Simulation summary

crystal, symmetry, system, theory, result
PtTeBr2, P2_1/m, -, HSEsol, calculated smallest direct gap 1.918 eV
MgZnSSe, Pmm2, -1% biaxial strain in the (001) plane, hybrid DFT (HSE06), "calculated smallest direct gap 3.157 eV; energy relative to the unstrained cell 1.067 meV/atom; mean in-plane stress, positive in tension -0.710 GPa"
ZrRuI6, P31m, -, hybrid DFT (HSE06), calculated smallest direct gap 2.443 eV
Hf2SnGeO8, Cmm2, -, HSE03, calculated smallest direct gap 4.045 eV